Task: estimate the r2SCAN meta-GGA result for transgranular (lattice) diffusion of Si in fcc Rh (remark: this method missed its lab check).
Answer: sum of migration energy and any defect formation energy 2.86 eV

Task: estimate the r2SCAN meta-GGA result for C diffusion along the Σ9 (221)[1-10] symmetric tilt grain boundary in fcc Cu (remark: this method missed its lab check).
Answer: Arrhenius activation energy for diffusion along [1-10], including any point-defect formation term 0.37 eV, Arrhenius activation energy for diffusion along [11-4], including any point-defect formation term 1.19 eV, activation energy in the easiest direction minus the bulk value -0.79 eV and segregation-corrected activation energy difference, Q_gb + E_seg − Q_bulk (easiest direction) -1.50 eV

Task: estimate the DFT (PBEsol) result for Pt diffusion within the Σ5 symmetric tilt grain boundary with (210) boundary plane and [001] tilt axis in fcc Ir (remark: the same calculation in r2SCAN missed its lab check).
Answer: Arrhenius activation energy for diffusion along [001], including any point-defect formation term 3.19 eV, Arrhenius activation energy for diffusion along [1-20], including any point-defect formation term 3.36 eV, activation energy in the easiest direction minus the bulk value -1.34 eV and segregation-corrected activation energy difference, Q_gb + E_seg − Q_bulk (easiest direction) -1.82 eV

Q: What does DFT (PBEsol) give for grain-boundary diffusion of Zr along the (10-12)[1-210] symmetric tilt boundary of hcp Ru (remark: the same calculation in r2SCAN missed its lab check)?
A: The Arrhenius activation energy for diffusion along [1-210], including any point-defect formation term is 3.88 eV, the Arrhenius activation energy for diffusion along [10-1-1], including any point-defect formation term is 4.90 eV, the activation energy in the easiest direction minus the bulk value is -1.14 eV and the segregation-corrected activation energy difference, Q_gb + E_seg − Q_bulk (easiest direction) is -2.19 eV.